Calculated properties

Crystal  Symmetry  Case  Functional  Result
Zn₃P₂  Ia3̄  (001) plane strained biaxially by +3%, remaining dimensions unchanged  PET-MAD-S 1.6+D3(BJ) (machine-learned potential)  strain energy E_s 16.58 meV/atom; mean in-plane stress σ_∥ (positive = tensile) 4.678 GPa
ScNbO₄  P4̄m2  -  GGA-PBEsol  formation energy per atom -3.04 eV per atom